First-principles data

crystal & system & method & remark & charge transition level above the Ge VBM for +1 → 0, at the fixed geometry of the initial charge state [eV] & E(q = 0, geometry of q = +1) − E(q = 0, relaxed geometry) [eV] & charge transition level above the Ge VBM for 0 → +1, at the fixed geometry of the initial charge state [eV] & E(q = +1, geometry of q = 0) − E(q = +1, relaxed geometry) [eV] & mass-weighted displacement ΔQ between charge states +1 and 0 [amu^½ Å] \\
\hline
interstitial H near the GeO2/Ge(001) interface & 7.7 Å into the Ge from interface 2, bonded to 2 Ge at charge +1, bonded to 1 Ge at charge -1 & HSE06 & one site in one model; a metastable level; this method missed its lab check & 0.54 & 0.07 & 0.40 & 0.07 & 1.9 \\